Computed values

SrPdCoAl5 in Imm2 | HLE17 | DOS within ~0.2 eV of EF 0.466 states/eV per atom